Task: estimate the transition-state theory on r2SCAN+rVV10 result for the reaction MoO2Cl2 → MoO2Cl* + Cl* on bare Mo(110) (1.12 nm² cell, gas at 10 Pa) (remark: this method missed its lab check on sticking probabilities; an upper limit; no saddle was found).
Answer: log10 of the reaction probability per surface collision at 250 °C 0.0

Q: What does transition-state theory on optB88-vdW//r2SCAN+rVV10 give for the reaction [C4H10O3Si]H* + HfCl4 → [C4H10O3Si]HfCl3* + HCl at a full inhibitor layer of butyltrihydroxysilane (bound by Si(nBu)(OH)3 + NH2* → SiC4H11O3* + NH3; 3.4 per nm²), less one molecule per cell, on amorphous Si3N4, surface groups: 4.3 NH2/nm² + 4.3 NH/nm² (lateral cell area 1.16 nm², under 10 Pa of gas) (remark: not checked against measurements; its edge-sharing tetrahedra may be unusually reactive; no saddle was found; one patch of a glass that a learned potential made; the products lie above the transition state; the reference layer relaxed to a lower form; the slab has a lower form; with estimated vibrations)?
A: The log10 of the reaction probability per surface collision at 250 °C is 0.0.

Q: What does transition-state theory with Eckart tunneling on ωB97M-V//ωB97X-D3(BJ) give for the gas-phase reaction Hf(CH3O)3Cp + B(OH)(OSiH3)2 → Hf(OB(OSiH3)2)(CH3O)2Cp + CH3OH (second reactant: a molecular model of boron's hydroxyl; surface modeled: silica) (remark: not checked against measurements; overstated, as the saddle lies below the reactants)?
A: The common logarithm of the limiting high-pressure reaction probability per collision at 100 °C is -5.3, the common logarithm of the limiting high-pressure reaction probability per collision at 200 °C is -5.9, the common logarithm of the limiting high-pressure reaction probability per collision at 300 °C is -6.3 and the common logarithm of the limiting high-pressure reaction probability per collision at 400 °C is -6.5.

Task: estimate the transition-state theory with Eckart tunneling on ωB97M-V//ωB97X-D3(BJ) (ωB97X-V for some structures) result for the gas-phase reaction WCl5 + Si(NH2)4 → W(NHSi(NH2)3)Cl4 + HCl (second reactant: a molecular model of an amino group; surface modeled: silicon nitride) (remark: not checked against measurements; another of the model's groups binds in the highest saddle, which may lie too low; a far lower saddle may exist; overstated, as the saddle lies below the reactants; strong spin-orbit coupling is left out).
Answer: common logarithm of the limiting high-pressure reaction probability per collision at 100 °C -3.6, common logarithm of the limiting high-pressure reaction probability per collision at 200 °C -4.2, common logarithm of the limiting high-pressure reaction probability per collision at 300 °C -4.6 and common logarithm of the limiting high-pressure reaction probability per collision at 400 °C -4.9

Q: What does transition-state theory with Eckart tunneling on ωB97M-V//ωB97X-D3(BJ) give for the homogeneous gas-phase reaction of the Nb(N(CH3)2)5 precursor with SiH4 (silylated product Nb(N(CH3)2)4(SiH3), byproduct HN(CH3)2) (remark: not checked against measurements)?
A: The common logarithm of the limiting high-pressure reaction probability per collision at 100 °C is -22.3, the common logarithm of the limiting high-pressure reaction probability per collision at 200 °C is -18.6, the common logarithm of the limiting high-pressure reaction probability per collision at 300 °C is -16.2 and the common logarithm of the limiting high-pressure reaction probability per collision at 400 °C is -14.4.

Q: What does transition-state theory with Eckart tunneling on ωB97M-V//ωB97X-D3(BJ) give for the protolytic elimination of CH3CHCH2 from Pt(CH2CHCH2)2 + CH3OH to form Pt(CH2CHCH2)(CH3O) in the gas phase (remark: this method missed its lab check on rates)?
A: The common logarithm of the limiting high-pressure reaction probability per collision at 100 °C is -13.9, the common logarithm of the limiting high-pressure reaction probability per collision at 200 °C is -12.0, the common logarithm of the limiting high-pressure reaction probability per collision at 300 °C is -10.8 and the common logarithm of the limiting high-pressure reaction probability per collision at 400 °C is -9.9.

Task: estimate the transition-state theory with Eckart tunneling on ωB97M-V//ωB97X-D3(BJ) result for the gas-phase reaction Hf(CH3CH(CH3)O)4 + SiH3OH → Hf(CH3CH(CH3)O)3(OSiH3) + CH3CH(CH3)OH (second reactant: a molecular model of a lone silanol, in its smallest model; surface modeled: silica) (remark: not checked against measurements; overstated, as the saddle lies below the reactants).
Answer: common logarithm of the limiting high-pressure reaction probability per collision at 100 °C -2.2, common logarithm of the limiting high-pressure reaction probability per collision at 200 °C -3.4, common logarithm of the limiting high-pressure reaction probability per collision at 300 °C -4.1 and common logarithm of the limiting high-pressure reaction probability per collision at 400 °C -4.6

Q: What does transition-state theory on rev-vdW-DF2//r2SCAN+rVV10 give for the reaction O-H* + Hf(OiPr)4 → O-Hf(OiPr)3* + iPrOH (Hf(OiPr)4 = tetraisopropoxohafnium) on amorphous WO3 with 4.1 OH per nm² (a model of tungsten's native oxide) (1.46 nm² cell, gas at 10 Pa) (remark: this method missed its lab check on sticking probabilities; an upper limit; no saddle was found; one patch of a glass that a learned potential made)?
A: The log10 of the reaction probability per surface collision at 250 °C is 0.0.

Task: estimate the transition-state theory on HSE06-D3(BJ)//r2SCAN+rVV10 result for the reaction O-H* + TiCl4 → O-TiCl3* + HCl on native copper oxide modeled as Cu2O(100) with 5.6 bridging OH nm⁻² (lateral cell area 1.43 nm², under 10 Pa of gas) (remark: r2SCAN+rVV10 missed its lab check on sticking probabilities; with estimated vibrations).
Answer: log10 of the reaction probability per surface collision at 250 °C 0.0

Q: What does transition-state theory on rev-vdW-DF2//r2SCAN+rVV10 give for the reaction MoOF4 → MoOF3* + F* at a full inhibitor layer of acetylacetone (enol) (bound by Hacac → C5H7O2* + ½ H2; 3.4 per nm²), less one molecule per cell, on pristine (100) surface of TiN (lateral cell area 1.78 nm², under 10 Pa of gas) (remark: not checked against measurements; its electronic state is in doubt; with estimated vibrations)?
A: The log10 of the reaction probability per surface collision at 400 °C is 0.0.

Task: estimate the transition-state theory with Eckart tunneling on ωB97M-V//ωB97X-D3(BJ) result for the gas-phase reaction HfCpCl3 + cyclo[OSiH2OSiH2OSiH2OSiH2] → Hf(OSiH2OSiH2OSiH2OSiH2(cyclo[CHCHCHCHCH]))Cl3 (second reactant: a molecular model of a siloxane ring of four Si; surface modeled: silica) (remark: not checked against measurements; another of the model's groups binds in the highest saddle, which may lie too low).
Answer: common logarithm of the limiting high-pressure reaction probability per collision at 100 °C -30.9, common logarithm of the limiting high-pressure reaction probability per collision at 200 °C -26.0, common logarithm of the limiting high-pressure reaction probability per collision at 300 °C -22.8 and common logarithm of the limiting high-pressure reaction probability per collision at 400 °C -20.5

Q: What does transition-state theory on rev-vdW-DF2//r2SCAN+rVV10 give for the reaction H2 → H* + H* on clean (10-10) facet of Ru (lateral cell area 0.92 nm², under 10 Pa of gas) (remark: r2SCAN+rVV10 missed its lab check on barriers; its electronic state is in doubt; no saddle was found; r2SCAN+rVV10's magnetism here may be an artefact)?
A: The log10 of the reaction probability per surface collision at 250 °C is 0.0.

Q: What does transition-state theory on optB88-vdW//r2SCAN+rVV10 give for the reaction HfCp2Cl2 → Hf(C5H5)2Cl* + Cl* (HfCp2Cl2 = dichlorobis(cyclopentadienyl)hafnium) on clean (110) facet of W (lateral cell area 1.13 nm², under 10 Pa of gas) (remark: r2SCAN+rVV10 missed its lab check on sticking probabilities; an upper limit; no saddle was found)?
A: The log10 of the reaction probability per surface collision at 250 °C is 0.0.

Task: estimate the transition-state theory on rev-vdW-DF2//r2SCAN+rVV10 result for the reaction [C4H9O3P]H* + Hf(OtBu)4 → [C4H9O3P]Hf(OtBu)3* + tBuOH (Hf(OtBu)4 = tetrakis(tert-butoxo)hafnium) at a full inhibitor layer of butylphosphonic acid (bound by BuPO3H2 + OH* → PC4H10O3* + H2O; 3.4 per nm²), less one molecule per cell, on amorphous SiO2 with 4.1 OH per nm² (1.45 nm² cell, gas at 10 Pa) (remark: not checked against measurements; an upper limit; one patch of a glass that a learned potential made; the slab has a lower form; with estimated vibrations).
Answer: log10 of the reaction probability per surface collision at 250 °C 0.0

Q: What does transition-state theory on r2SCAN+rVV10 give for the reaction O-H* + Ru(EtCp)2 → O-Ru(EtCp)* + EtCpH (Ru(EtCp)2 = bis(ethylcyclopentadienyl)ruthenium) at a full inhibitor layer of (dimethylamino)trimethylsilane (bound by SiMe3(NMe2) + H* → SiC3H9* + C2H7N; 3.4 per nm²) on a-InGaZnO4 slab with 6.9 surface OH per nm² (lateral cell area 1.16 nm², under 10 Pa of gas) (remark: not checked against measurements; from a constrained structure, not a true saddle; one patch of a glass that a learned potential made; the slab has a lower form; with estimated vibrations)?
A: The log10 of the reaction probability per surface collision at 250 °C is -48.9.

Task: estimate the transition-state theory on r2SCAN+rVV10 result for the reaction [C2H5O]* + Mo(PhEt)2 → [C2H5O]Mo(PhEt)* + PhEt (Mo(PhEt)2 = bis(ethylbenzene)molybdenum) at a full inhibitor layer of ethanol (bound by EtOH + OH* → C2H5O* + H2O; 5.4 per nm²), less one molecule per cell, on a-Al2O3 slab with 7.2 surface OH per nm² (lateral cell area 1.11 nm², under 10 Pa of gas) (remark: not checked against measurements; from a constrained structure, not a true saddle; one patch of a glass that a learned potential made; the slab has a lower form; the top may be a constrained point on the way into the layer; with estimated vibrations).
Answer: log10 of the reaction probability per surface collision at 250 °C -27.1

Task: estimate the transition-state theory with Eckart tunneling on ωB97M-V//ωB97X-D3(BJ) result for the gas-phase reaction Hf(CH3O)3Cp + SiH(OSiH3)3 → Hf(Si(OSiH3)3)(CH3O)2Cp + CH3OH (second reactant: a molecular model of a hydride; surface modeled: silica) (remark: not checked against measurements).
Answer: common logarithm of the limiting high-pressure reaction probability per collision at 100 °C -28.8, common logarithm of the limiting high-pressure reaction probability per collision at 200 °C -24.3, common logarithm of the limiting high-pressure reaction probability per collision at 300 °C -21.3 and common logarithm of the limiting high-pressure reaction probability per collision at 400 °C -19.2

Q: What does transition-state theory on rev-vdW-DF2//r2SCAN+rVV10 give for the reaction OH* + AcOH → OAc* + H2O (AcOH = acetic acid) on disordered RuO2 on Ru(0001) with an OH density of 3.8 nm⁻² (ruthenium native-oxide model) (lateral cell area 1.57 nm², under 10 Pa of gas) (remark: this method missed its lab check on sticking probabilities; an upper limit; its electronic state is in doubt; no saddle was found; one patch of a glass that a learned potential made; the path is probably at a poor site)?
A: The log10 of the reaction probability per surface collision at 250 °C is 0.0.

Task: estimate the transition-state theory on r2SCAN+rVV10 result for the reaction [C2H5O]* + MoO2Cl2 → Cl* + [C2H5O]MoO2Cl at a full inhibitor layer of ethanol (bound by EtOH + OH* → C2H5O* + H2O; 4.1 per nm²) on a-TiO2 slab with 4.1 surface OH per nm² (lateral cell area 1.46 nm², under 10 Pa of gas) (remark: not checked against measurements; no saddle was found; one patch of a glass that a learned potential made; the products lie above the transition state; with estimated vibrations).
Answer: log10 of the reaction probability per surface collision at 400 °C 0.0

Q: What does transition-state theory with Eckart tunneling on ωB97M-V//ωB97X-D3(BJ) give for the gas-phase formation of RuHCl(CO)3 and BH2Cl from RuCl2(CO)3 and BH3 via ligand exchange (remark: not checked against measurements; in ωB97M-V at 300 °C it's limited by collisions, so only an upper bound; overstated, as the saddle lies below the reactants)?
A: The common logarithm of the limiting high-pressure reaction probability per collision at 100 °C is 0.0, the common logarithm of the limiting high-pressure reaction probability per collision at 200 °C is 0.0, the common logarithm of the limiting high-pressure reaction probability per collision at 300 °C is 0.0 and the common logarithm of the limiting high-pressure reaction probability per collision at 400 °C is 0.0.

Q: What does transition-state theory with Eckart tunneling on ωB97M-V//ωB97X-D3(BJ) give for the gas-phase silylation Si(CH3)3(N(CH3)2) + SiH4 → CH3N(CH3)Si(CH3)2SiH3 + CH4 (remark: not checked against measurements)?
A: The common logarithm of the limiting high-pressure reaction probability per collision at 100 °C is -47.6, the common logarithm of the limiting high-pressure reaction probability per collision at 200 °C is -38.5, the common logarithm of the limiting high-pressure reaction probability per collision at 300 °C is -32.6 and the common logarithm of the limiting high-pressure reaction probability per collision at 400 °C is -28.3.

Task: estimate the transition-state theory with Eckart tunneling on ωB97M-V//ωB97X-D3(BJ) result for the gas-phase reaction Hf(CH3)2Cp2 + B(OH)(OSiH3)2 → Hf(OB(OSiH3)2)(CH3)2Cp + CpH (second reactant: a molecular model of boron's hydroxyl; surface modeled: silica) (remark: not checked against measurements; part of the path wasn't followed, so the barrier may be higher).
Answer: common logarithm of the limiting high-pressure reaction probability per collision at 100 °C -17.6, common logarithm of the limiting high-pressure reaction probability per collision at 200 °C -15.4, common logarithm of the limiting high-pressure reaction probability per collision at 300 °C -14.0 and common logarithm of the limiting high-pressure reaction probability per collision at 400 °C -12.9

Q: What does transition-state theory with Eckart tunneling on ωB97M-V//ωB97X-D3(BJ) give for the gas-phase reaction MoOF4 + cyclo[OSiH2OSiH2] → MoO(OSiH2OSiH2F)F3 (second reactant: a molecular model of a siloxane ring of two Si; surface modeled: silica) (remark: not checked against measurements; overstated, as the saddle lies below the reactants)?
A: The common logarithm of the limiting high-pressure reaction probability per collision at 100 °C is -1.0, the common logarithm of the limiting high-pressure reaction probability per collision at 200 °C is -1.9, the common logarithm of the limiting high-pressure reaction probability per collision at 300 °C is -2.4 and the common logarithm of the limiting high-pressure reaction probability per collision at 400 °C is -2.8.

Task: estimate the transition-state theory with Eckart tunneling on ωB97M-V//ωB97X-D3(BJ) result for the gas-phase ligand exchange Ir(acac)(CO)2 + BCl3 → IrCl(CO)2 + BCl2OC(CH3)(CHC(CH3)(O)) (acac: acetylacetonate) (remark: not checked against measurements; overstated, as the saddle lies below the reactants).
Answer: common logarithm of the limiting high-pressure reaction probability per collision at 100 °C -4.6, common logarithm of the limiting high-pressure reaction probability per collision at 200 °C -4.8, common logarithm of the limiting high-pressure reaction probability per collision at 300 °C -5.0 and common logarithm of the limiting high-pressure reaction probability per collision at 400 °C -5.1

Q: What does transition-state theory on ωB97M-V//r2SCAN+rVV10 give for the reaction [C2H5O]* + Hf(OtBu)4 → OtBu* + [C2H5O]Hf(OtBu)3 (Hf(OtBu)4 = tetrakis(tert-butoxo)hafnium) at a full inhibitor layer of ethanol (bound by EtOH + OH* → C2H5O* + H2O; 5.9 per nm²) on amorphous HfO2 with 6.7 OH per nm² (1.19 nm² cell, gas at 10 Pa) (remark: not checked against measurements; from a constrained structure, not a true saddle; one patch of a glass that a learned potential made; the constraint may raise the top; with estimated vibrations)?
A: The log10 of the reaction probability per surface collision at 250 °C is -28.2.

Task: estimate the transition-state theory with Eckart tunneling on ωB97M-V//ωB97X-D3(BJ) result for the silyl-transfer reaction Rh(CH2CHCH2)3 + SiH4 → Rh(CH2CHCH2)2(SiH3) + CH3CHCH2 in the gas phase (remark: not checked against measurements; part of the path wasn't followed, so the barrier may be higher).
Answer: common logarithm of the limiting high-pressure reaction probability per collision at 100 °C -12.1, common logarithm of the limiting high-pressure reaction probability per collision at 200 °C -10.5, common logarithm of the limiting high-pressure reaction probability per collision at 300 °C -9.4 and common logarithm of the limiting high-pressure reaction probability per collision at 400 °C -8.6

Q: What does transition-state theory with Eckart tunneling on ωB97M-V//ωB97X-D3(BJ) give for the gas-phase ligand exchange Si(CH3)3(N(CH3)2) + Si2H6 → SiH(CH3)3 + CH3N(CH3)SiH2SiH3 (remark: not checked against measurements)?
A: The common logarithm of the limiting high-pressure reaction probability per collision at 100 °C is -23.7, the common logarithm of the limiting high-pressure reaction probability per collision at 200 °C is -20.0, the common logarithm of the limiting high-pressure reaction probability per collision at 300 °C is -17.7 and the common logarithm of the limiting high-pressure reaction probability per collision at 400 °C is -16.0.

Q: What does transition-state theory with Eckart tunneling on ωB97M-V//ωB97X-D3(BJ) give for the gas-phase ligand exchange TiCl4 + SiH3N(CH3)2 → Ti(N(CH3)2)Cl3 + SiH3Cl (remark: not checked against measurements)?
A: The common logarithm of the limiting high-pressure reaction probability per collision at 100 °C is -11.3, the common logarithm of the limiting high-pressure reaction probability per collision at 200 °C is -10.3, the common logarithm of the limiting high-pressure reaction probability per collision at 300 °C is -9.6 and the common logarithm of the limiting high-pressure reaction probability per collision at 400 °C is -9.0.

Q: What does transition-state theory with Eckart tunneling on ωB97M-V//ωB97X-D3(BJ) give for the oxidative insertion of Ru(dmbd)(CO)2 into HCl affording RuH(dmbd)Cl(CO)2 in the gas phase (dmbd: 2,3-dimethylbutadiene) (remark: this method missed its lab check on rates; part of the path wasn't followed, so the barrier may be higher; one step's saddle wasn't found in DFT; overstated, as the saddle lies below the reactants; may be far slower at low pressure)?
A: The common logarithm of the limiting high-pressure reaction probability per collision at 100 °C is -0.7, the common logarithm of the limiting high-pressure reaction probability per collision at 200 °C is -1.4, the common logarithm of the limiting high-pressure reaction probability per collision at 300 °C is -1.9 and the common logarithm of the limiting high-pressure reaction probability per collision at 400 °C is -2.2.

Task: estimate the transition-state theory with Eckart tunneling on ωB97M-V//ωB97X-D3(BJ) result for the gas-phase ligand exchange Ru(C2H5)Cp(CO)2 + Si2H6 → RuHCp(CO)2 + CH3CH2SiH2SiH3 (remark: not checked against measurements; part of the path wasn't followed, so the barrier may be higher).
Answer: common logarithm of the limiting high-pressure reaction probability per collision at 100 °C -30.4, common logarithm of the limiting high-pressure reaction probability per collision at 200 °C -25.2, common logarithm of the limiting high-pressure reaction probability per collision at 300 °C -21.8 and common logarithm of the limiting high-pressure reaction probability per collision at 400 °C -19.3

Q: What does transition-state theory with Eckart tunneling on ωB97M-V//ωB97X-D3(BJ) give for the gas-phase ligand exchange Rh(CH2CHCH2)3 + BCl3 → Rh(CH2CHCH2)2Cl + BCl2CH2CHCH2 (remark: not checked against measurements; overstated, as the saddle lies below the reactants)?
A: The common logarithm of the limiting high-pressure reaction probability per collision at 100 °C is -4.4, the common logarithm of the limiting high-pressure reaction probability per collision at 200 °C is -4.8, the common logarithm of the limiting high-pressure reaction probability per collision at 300 °C is -5.1 and the common logarithm of the limiting high-pressure reaction probability per collision at 400 °C is -5.3.

Q: What does transition-state theory with Eckart tunneling on ωB97M-V//ωB97X-D3(BJ) give for the gas-phase silylation MoO2(acac)2 + Si2H6 → MoO2(SiH3)(acac) + SiH3OC(CH3)(CHC(CH3)(O)) (acac: acetylacetonate) (remark: not checked against measurements; part of the path wasn't followed, so the barrier may be higher)?
A: The common logarithm of the limiting high-pressure reaction probability per collision at 100 °C is -29.7, the common logarithm of the limiting high-pressure reaction probability per collision at 200 °C is -24.8, the common logarithm of the limiting high-pressure reaction probability per collision at 300 °C is -21.6 and the common logarithm of the limiting high-pressure reaction probability per collision at 400 °C is -19.3.